At the r2SCAN meta-GGA level, TaZr₂Mg (space group Pmmm) shows an imaginary part of the interband dielectric function at 0.5 eV of 39, an imaginary part of the interband dielectric function at 0.75 eV of 40, an imaginary part of the interband dielectric function at 1 eV of 36, an imaginary part of the interband dielectric function at 1.25 eV of 33, an imaginary part of the interband dielectric function at 1.5 eV of 31 and an imaginary part of the interband dielectric function at 2 eV of 22. At the r2SCAN meta-GGA level, Ta3NbMn2 (space group P4/mmm) shows an imaginary part of the interband dielectric function at 0.5 eV of 35, an imaginary part of the interband dielectric function at 0.75 eV of 22, an imaginary part of the interband dielectric function at 1 eV of 32, an imaginary part of the interband dielectric function at 1.25 eV of 47, an imaginary part of the interband dielectric function at 1.5 eV of 35 and an imaginary part of the interband dielectric function at 2 eV of 28. At the r2SCAN meta-GGA level, CuTiP₂ (space group P4/nmm) shows an imaginary part of the interband dielectric function at 0.5 eV of 21, an imaginary part of the interband dielectric function at 0.75 eV of 20, an imaginary part of the interband dielectric function at 1 eV of 27, an imaginary part of the interband dielectric function at 1.25 eV of 28, an imaginary part of the interband dielectric function at 1.5 eV of 27 and an imaginary part of the interband dielectric function at 2 eV of 27. At the r2SCAN meta-GGA level, Al₂Cu₂Sr (space group I4/mmm) shows an imaginary part of the interband dielectric function at 0.5 eV of 35, an imaginary part of the interband dielectric function at 0.75 eV of 20, an imaginary part of the interband dielectric function at 1 eV of 25, an imaginary part of the interband dielectric function at 1.25 eV of 28, an imaginary part of the interband dielectric function at 1.5 eV of 22 and an imaginary part of the interband dielectric function at 2 eV of 13. At the r2SCAN meta-GGA level, Ag₆PtPd₅ (space group Immm) shows an imaginary part of the interband dielectric function at 0.5 eV of 20, an imaginary part of the interband dielectric function at 0.75 eV of 15, an imaginary part of the interband dielectric function at 1 eV of 19, an imaginary part of the interband dielectric function at 1.25 eV of 19, an imaginary part of the interband dielectric function at 1.5 eV of 17 and an imaginary part of the interband dielectric function at 2 eV of 14. According to r2SCAN meta-GGA, Ti₂YSi₄ (space group Immm) has an imaginary part of the interband dielectric function at 3 eV of 13 and an imaginary part of the interband dielectric function at 5 eV of 13. According to r2SCAN meta-GGA, Pd₈Sb₂Se (space group C2/m) has an imaginary part of the interband dielectric function at 3 eV of 11 and an imaginary part of the interband dielectric function at 5 eV of 6.0. At the r2SCAN meta-GGA level, Au₂CeNaP₂ (space group P3̄m1) shows an imaginary part of the interband dielectric function at 0.5 eV of 9.1, an imaginary part of the interband dielectric function at 0.75 eV of 6.1, an imaginary part of the interband dielectric function at 1 eV of 5.8, an imaginary part of the interband dielectric function at 1.25 eV of 11, an imaginary part of the interband dielectric function at 1.5 eV of 12 and an imaginary part of the interband dielectric function at 2 eV of 15. According to r2SCAN meta-GGA, Al₃Sr₃Si₂ (space group Cmcm) has an imaginary part of the interband dielectric function at 0.5 eV of 14, an imaginary part of the interband dielectric function at 0.75 eV of 21, an imaginary part of the interband dielectric function at 1 eV of 23, an imaginary part of the interband dielectric function at 1.25 eV of 17, an imaginary part of the interband dielectric function at 1.5 eV of 14 and an imaginary part of the interband dielectric function at 2 eV of 14. According to r2SCAN meta-GGA, Er2ReC2 (space group Pnma) has an imaginary part of the interband dielectric function at 3 eV of 12 and an imaginary part of the interband dielectric function at 5 eV of 6.7. According to r2SCAN meta-GGA, ZnAu₄Y₅ (space group P4/mmm) has an imaginary part of the interband dielectric function at 0.5 eV of 60, an imaginary part of the interband dielectric function at 0.75 eV of 57, an imaginary part of the interband dielectric function at 1 eV of 30, an imaginary part of the interband dielectric function at 1.25 eV of 15, an imaginary part of the interband dielectric function at 1.5 eV of 9.6 and an imaginary part of the interband dielectric function at 2 eV of 8.4. According to r2SCAN meta-GGA, TiNbAl (space group P63/mmc) has an imaginary part of the interband dielectric function at 3 eV of 16 and an imaginary part of the interband dielectric function at 5 eV of 9.3.